isolated neutral He–Tc diatomic system, spin treatment: unrestricted, state: lowest found; scalar-relativistic r2SCAN; net number of unpaired electrons at 0.3 Å 3; net number of unpaired electrons at 0.35 Å 3; net number of unpaired electrons at 0.4 Å 3; net number of unpaired electrons at 0.45 Å 3; net number of unpaired electrons at 0.5 Å 3; net number of unpaired electrons at 0.6 Å 3
isolated neutral N–Co diatomic system, spin treatment: unrestricted, state: lowest found; scalar-relativistic ωB97M-V (remark: unlike r2SCAN's); net number of unpaired electrons at 0.5 Å 0.00; net number of unpaired electrons at 0.7 Å 0.00; net number of unpaired electrons at 0.8 Å 0.00; net number of unpaired electrons at 0.9 Å 0.00; net number of unpaired electrons at 1 Å 0.00; net number of unpaired electrons at 1.1 Å 0.00
isolated neutral Ca–W diatomic system, spin treatment: unrestricted, state: lowest found; scalar-relativistic r2SCAN; net number of unpaired electrons at 1.3 Å 2; net number of unpaired electrons at 2 Å 4; net number of unpaired electrons at 2.4 Å 6; net number of unpaired electrons at 2.6 Å 6
an isolated pair of neutral Na and Ar atoms, lowest electronic state found, spin-unrestricted; scalar-relativistic r2SCAN; net number of unpaired electrons at 0.125 Å 1; net number of unpaired electrons at 0.15 Å 1; net number of unpaired electrons at 0.2 Å 1; net number of unpaired electrons at 0.25 Å 1; net number of unpaired electrons at 0.35 Å 3; net number of unpaired electrons at 0.4 Å 3
an isolated pair of neutral V and Ag atoms, lowest electronic state found, spin-unrestricted; scalar-relativistic Hartree-Fock (remark: unlike r2SCAN's); net number of unpaired electrons at 0.6 Å 4
an isolated pair of neutral He and Cs atoms, lowest electronic state found, spin-unrestricted; scalar-relativistic r2SCAN (remark: spin-contaminated, so the true ground state's may differ); net number of unpaired electrons at 0.1 Å 1; net number of unpaired electrons at 0.125 Å 1
an isolated pair of neutral Sn and Hg atoms, lowest electronic state found, spin-unrestricted; scalar-relativistic ωB97M-V (remark: unlike r2SCAN's); net number of unpaired electrons at 0.4 Å 0.00
isolated neutral Ca–Pb diatomic system, spin treatment: unrestricted, state: lowest found; scalar-relativistic MP2 (remark: unlike r2SCAN's); net number of unpaired electrons at 1 Å 0.00
an isolated pair of neutral Si and Ar atoms, lowest electronic state found, spin-unrestricted; scalar-relativistic PBE0 (remark: unlike r2SCAN's); net number of unpaired electrons at 0.45 Å 2; net number of unpaired electrons at 0.5 Å 2; net number of unpaired electrons at 0.6 Å 2; net number of unpaired electrons at 0.7 Å 2; net number of unpaired electrons at 0.8 Å 2
isolated neutral Zn–Rh diatomic system, spin treatment: unrestricted, state: lowest found; scalar-relativistic r2SCAN; net number of unpaired electrons at 0.7 Å 1; net number of unpaired electrons at 0.8 Å 1; net number of unpaired electrons at 0.9 Å 1; net number of unpaired electrons at 1 Å 1; net number of unpaired electrons at 1.1 Å 1; net number of unpaired electrons at 1.2 Å 1
an isolated pair of neutral Ar and Ru atoms, lowest electronic state found, spin-unrestricted; scalar-relativistic MP2 (remark: unlike r2SCAN's); net number of unpaired electrons at 0.4 Å 0.00; net number of unpaired electrons at 1 Å 0.00
isolated neutral W–Tl diatomic system, spin treatment: unrestricted, state: lowest found; scalar-relativistic MP2 (remark: less sure, as one determinant describes the pair poorly; unlike r2SCAN's); net number of unpaired electrons at 2 Å 1
an isolated pair of neutral Au and Pb atoms, lowest electronic state found, spin-unrestricted; scalar-relativistic MP2 (remark: unlike r2SCAN's); net number of unpaired electrons at 1.5 Å 1
isolated neutral Na–Xe diatomic system, spin treatment: unrestricted, state: lowest found; scalar-relativistic r2SCAN; net number of unpaired electrons at 0.2 Å 1; net number of unpaired electrons at 0.25 Å 1; net number of unpaired electrons at 0.3 Å 1; net number of unpaired electrons at 0.4 Å 3; net number of unpaired electrons at 0.45 Å 3; net number of unpaired electrons at 0.5 Å 3
isolated neutral Ru–Hg diatomic system, spin treatment: unrestricted, state: lowest found; scalar-relativistic MP2 (remark: unlike r2SCAN's); net number of unpaired electrons at 1.3 Å 0.00; net number of unpaired electrons at 1.4 Å 0.00; net number of unpaired electrons at 1.5 Å 0.00; net number of unpaired electrons at 1.6 Å 0.00; net number of unpaired electrons at 2.2 Å 2
isolated neutral Zr–Mo diatomic system, spin treatment: unrestricted, state: lowest found; scalar-relativistic PBE0 (remark: unlike r2SCAN's); net number of unpaired electrons at 0.4 Å 2
isolated neutral K–W diatomic system, spin treatment: unrestricted, state: lowest found; scalar-relativistic Hartree-Fock (remark: unlike r2SCAN's); net number of unpaired electrons at 1 Å 3; net number of unpaired electrons at 1.1 Å 3; net number of unpaired electrons at 1.4 Å 5; net number of unpaired electrons at 1.5 Å 5; net number of unpaired electrons at 1.6 Å 5
isolated neutral H–Mo diatomic system, spin treatment: unrestricted, state: lowest found; scalar-relativistic r2SCAN; net number of unpaired electrons at 1.2 Å 5; net number of unpaired electrons at 1.3 Å 5; net number of unpaired electrons at 1.4 Å 5
an isolated pair of neutral Mg and Mn atoms, lowest electronic state found, spin-unrestricted; scalar-relativistic PBE0 (remark: unlike r2SCAN's); net number of unpaired electrons at 1 Å 3; net number of unpaired electrons at 1.1 Å 3
an isolated pair of neutral He and Cu atoms, lowest electronic state found, spin-unrestricted; scalar-relativistic r2SCAN; net number of unpaired electrons at 0.05 Å 1; net number of unpaired electrons at 0.07 Å 1; net number of unpaired electrons at 0.1 Å 1; net number of unpaired electrons at 0.125 Å 1; net number of unpaired electrons at 0.15 Å 1; net number of unpaired electrons at 0.2 Å 1
isolated neutral Ar–Ba diatomic system, spin treatment: unrestricted, state: lowest found; scalar-relativistic r2SCAN; net number of unpaired electrons at 0.8 Å 0.00; net number of unpaired electrons at 0.9 Å 0.00; net number of unpaired electrons at 1 Å 2; net number of unpaired electrons at 1.1 Å 4; net number of unpaired electrons at 1.2 Å 4; net number of unpaired electrons at 1.4 Å 2
an isolated pair of neutral Kr and Cs atoms, lowest electronic state found, spin-unrestricted; scalar-relativistic r2SCAN; net number of unpaired electrons at 0.7 Å 1; net number of unpaired electrons at 0.8 Å 1; net number of unpaired electrons at 0.9 Å 1; net number of unpaired electrons at 1 Å 1; net number of unpaired electrons at 1.1 Å 3; net number of unpaired electrons at 1.2 Å 3
an isolated pair of neutral Co and Kr atoms, lowest electronic state found, spin-unrestricted; scalar-relativistic LDA (remark: unlike r2SCAN's); net number of unpaired electrons at 0.4 Å 1; net number of unpaired electrons at 2 Å 1
an isolated pair of neutral B and Ga atoms, lowest electronic state found, spin-unrestricted; scalar-relativistic r2SCAN; net number of unpaired electrons at 0.35 Å 0.00; net number of unpaired electrons at 0.4 Å 0.00; net number of unpaired electrons at 0.45 Å 0.00; net number of unpaired electrons at 0.5 Å 0.00; net number of unpaired electrons at 0.6 Å 2; net number of unpaired electrons at 0.7 Å 2